hexagonal Mg5Zn (space group P-62m)
functional: DFT (LDA)
energy of formation: 0.00 eV per atom

tetragonal Pb2SrHf2O7 (space group I4/mmm)
functional: DFT-PBEsol
energy of formation: -2.61 eV per atom

monoclinic Cs2Al2As2S (space group C2/m)
functional: TM
energy of formation: -0.82 eV per atom

monoclinic Cd3Zn2SeS3Te (space group Cm)
functional: r²SCAN+SOC
remark: doubtful: it includes the strain energy of another functional's geometry
energy of formation: -0.77 eV per atom

hexagonal Ti2W3N5 (space group P-6m2)
functional: optB88-vdW
remark: doubtful: it includes the strain energy of another functional's geometry
energy of formation: -1.01 eV per atom

TaNb2TiN4 (space group P3m1)
functional: DFT-PBEsol
energy of formation: -1.40 eV per atom

Ag2SiSTe2 (space group Cmc21)
functional: DFT-r2SCAN
energy of formation: -0.19 eV per atom

tetragonal Ir3Si (space group I4/mcm)
functional: MS-PBEl
remark: doubtful: it includes the strain energy of another functional's geometry
energy of formation: -0.36 eV per atom
expt.: formation enthalpy = -36.7 kcal/mol (298 K)